Computed values

r²SCAN predicts that the (001) surface plane of Fe2CoNi5 [#139] has a specific surface energy of 2.66 J m⁻².
r²SCAN predicts that the (100) surface plane of Rb2Ba2Mg7Ga4F24 [#227] (remark: perhaps lowered by a distortion) has a specific surface energy of 0.53 J m⁻².
r²SCAN+D4 predicts that the (11-20) surface plane of PtSeS [#160] has a specific surface energy of 1.30 J m⁻².
r²SCAN+rVV10 gives the (11-1) surface plane of Sb2Br5Cl [#1] a specific surface energy of 0.12 J m⁻².
r²SCAN gives the (11-23) surface plane of Pb2ZrTiO6 [#160] (remark: may be polar) a specific surface energy of 1.23 J m⁻².
r²SCAN predicts that the (10-14) surface plane of ScSnP2 [#166] has a specific surface energy of 0.52 J m⁻².
r²SCAN predicts that the (13-2) surface plane of ZnSc8Ti9N18 [#12] has a specific surface energy of 1.38 J m⁻².
r²SCAN predicts that the (001) surface plane of Sc2Mo2C3 [#12] has a specific surface energy of 2.11 J m⁻².